Crystal  Symmetry  Case  Theory  Remark  Result  experiment
SnK<sub>2</sub>As<sub>2</sub>  Ibam  +1.6% uniaxial strain along [010]  DFT (r2SCAN)  -  energy relative to the unstrained cell 0.656 meV/atom; uniaxial stress, positive in tension 0.403 GPa  -
SnSi<sub>2</sub>O<sub>6</sub>  C222  -2.4% biaxial strain in the (001) plane  HSE06@PBE  -  calculated smallest direct gap 5.130 eV  -
MoZr<sub>4</sub>Ge<sub>3</sub>  I4/mcm  -  DFT (r2SCAN)  -  bulk modulus 148 GPa  -
Al<sub>5</sub>Co<sub>2</sub>  R-3m  no spin  DFT (PBEsol)  -  calculated band gap 0.0 eV  -
Mo<sub>2</sub>Ti<sub>3</sub>C<sub>2</sub>N<sub>3</sub>  R3m  -  DFT (PBEsol)  -  calculated band gap 0.0 eV  -
ordered VS<sub>1.5</sub>Se<sub>0.5</sub>  P3m1  -  PBEsol+DMFT  -  largest lasting moment of a d shell in the paramagnet 0.492 μB; largest instantaneous moment of a d shell 1.832 μB; mass enhancement of the quasiparticles 1.488  -
ScIn3AlN5  Imm2  -  DFT (r2SCAN)  -  hole mass (harmonic mean over directions) 0.733 m_e  -
ZrCuNaO<sub>3</sub>  Cmcm  -  DFT (r2SCAN)  -  hole mass (harmonic mean over directions) 1.932 m_e  -
rutile titanium(IV) oxide  P4<sub>2</sub>/mnm  -  WC  doubtful  mean electron mass 0.83 electron masses  TiO2 (anatase, I41/amd): electron mass 1 m_e (single crystal)
VLaSrO<sub>4</sub>  Cmcm  -  DFT (PBEsol)  -  volume 13 Å³ per atom  -
Sn<sub>4</sub>CuAuNi<sub>2</sub>  P-31m  -  hybrid DFT (HSE06)  -  density of states within about 0.4 eV of the Fermi level 0.330 states/eV per atom  -
TiBa<sub>2</sub>GeO<sub>6</sub>  P4/mmm  -  HSE12s  -  calculated band gap 3.9 eV  -